formula, symmetry, case, method, remark, density of states within about 0.4 eV of the Fermi level [states/eV per atom]
In6 N5 P1, "P3m1, trigonal", "tin-on-indium substitution (Sn(In)) (site 6 of 6), 5.56% Sn", r²SCAN, -, 0.075
C4 Ge1 Si4 Sn1, "R3m, rhombohedral", "boron-on-carbon substitution (B(C)) (site 3 of 4), 8.33% B", GFN1-xTB (tight binding), -, 0.052
Ca1 O4 Pd3, "Pm-3n, cubic", -, MS2, -, 0.143
S3 Se1 Ta1 W1, "P3m1, trigonal", "neutral copper in an interstitial position (Cu(i)), 36-atom cell", r2SCAN+D3(BJ)-ATM+SOC, -, 0.411
Be4 Hf1 Si4 Ti3, "P2/m, monoclinic", "niobium-on-titanium substitution (Nb(Ti)) (site 3 of 3), 1 in 6", GGA-PBEsol, -, 0.270
body-centered cubic gold, -, -, AM05, -, 0.269
Au1 Sn1 Y1, "P6_3mc, hexagonal", "neutral gold monovacancy (V(Au)), 36-atom cell", r²SCAN, -, 0.152
cubic perovskite SrNbO3, -, -, r²SCAN, -, 0.241
Pd1 Pt3 Si4, "Pm, monoclinic", "arsenic-on-silicon substitution (As(Si)) (site 1 of 4), 6.25% As", GGA-PBE, -, 0.288
N2 Ti1 Zr1, "P3m1, trigonal", -, GGA-PBE, -, 0.294
NiCu2Al3, P2/m, "neutral Al vacancy (next to 4 Cu and 4 Ni), 24-atom cell", GGA-PBE, -, 0.273
C15 NbCr2, Fd-3m, -, r2SCAN+rVV10, doubtful, 0.918
Ru3 Sc2 Ti1, "P-3m1, trigonal", -, GGA-PBEsol, doubtful, 0.637
pyrite iridium(IV) sulfide, -, -, GGA-PBE, -, 0.667
Nb1 Se2 Te2 W1, "P3m1, trigonal", "arsenic-on-selenium substitution (As(Se)) (next to 3 Nb), 12.5% As", vdW-DF, "doubtful: the average over energy may be far from the value at the Fermi level itself, and can even change the other way", 0.453
C1 Hf3 N3 Zr1, "R3m, rhombohedral", "selenium-on-carbon substitution (Se(C)), 1 in 4", GGA-PBE, -, 0.280
ZnSiP2, P3m1, -, GGA-PBE, -, 0.203
C2 Nb1 Ta1, "P-6m2, hexagonal", -, GGA-PBE, -, 0.417
titanium mononitride, "P6_3/mmc, hexagonal", "oxygen-on-nitrogen substitution (O(N)), 1 in 18", GGA-PBE, -, 0.405
As1 Ga1 In1 N1, "R3m, rhombohedral", "neutral gallium monovacancy (V(Ga)), 28-atom cell", GGA-PBEsol, -, 0.174
Cu4 K1 Se3, "P4/mmm, tetragonal", "neutral copper monovacancy (V(Cu)), 32-atom cell", GGA-PBEsol, -, 0.523
Pt1 S2 Se2 Zr1, "P3m1, trigonal", "arsenic-on-sulfur substitution (As(S)) (next to 3 Zr), 1 in 8", rev-vdW-DF2, -, 0.194
Ge1 Si1 W1, "Cmmm, orthorhombic", -, GGA-PBEsol, -, 0.194
LaAgAl3, I4mm, -, r²SCAN, -, 0.281
Cu3 Pt1, "Pm-3m, cubic", "palladium-on-copper substitution (Pd(Cu)), 1 in 24", GGA-PBEsol, -, 0.447
Nb2CSn MAX phase, -, "oxygen-on-carbon substitution (O(C)), 12.5% O", GGA-PBE, -, 0.506
L21 Ni2ZnGe, -, "neutral germanium monovacancy (V(Ge)), 32-atom cell", LDA, -, 0.525
C14 HfAl2, P63/mmc, "Ti substituting for Hf, 1 in 12", MS2, -, 0.354
Ge1 Ni1 Pt3 Si3, "Pm, monoclinic", "gallium-on-silicon substitution (Ga(Si)) (next to 2 Ge, 1 Ni and 5 Pt), 1 in 12", r²SCAN, -, 0.245
C1 Mo3 N3 Ti1, "P3m1, trigonal", "fluorine-on-carbon substitution (F(C)) (next to 3 Mo and 3 Ti), 25% F", r²SCAN, -, 0.452
AuInTe2, P3m1, -, vdW-DF2, doubtful, 0.247
S1 Se1 Ti2, "Pmm2, orthorhombic", "phosphorus-on-sulfur substitution (P(S)), under +1.2% of biaxial strain in the (010) plane ({11-20} on the underlying hexagonal axes), 1 in 8", GFN1-xTB (tight binding), doubtful: it relaxed to a cell whose proportions differ from the given one's by over 8%, 2.764